DFT results

compound	space group	case	method	result
PtCoSi2	Pmc21	-1.2% uniaxial strain along [100]	PET-OMat-S (machine-learned potential)	volume 13.4 Å³ per atom
Ge2Si	C2/m	at 8 GPa	LAK	calculated direct band gap 1.599 eV
Ga7PAs6	R3	-	PBEsol+D3(BJ)	conduction-band effective mass 0.04 m_e
SrMn4Cu5Zn2	P4/mbm	-	DFT-PBE	heat of formation 0.15 eV atom⁻¹